r2SCAN+rVV10 predicts that the reaction CH3* + H* → CH4(g) (recombinative desorption) at two neighbouring rebonded atoms at a step's foot (Si-CH3 and Ge-H) on stepped Si(001)-(2×1) (rebonded SB steps, otherwise clean) (4.73 nm² supercell) (remark: this method missed its lab check on barriers; its electronic state is in doubt; other bonds change too; the steps were kept buckled, though a level form with spins is lower in some methods) has a reverse barrier (from the adsorbed products) of 1.21 eV.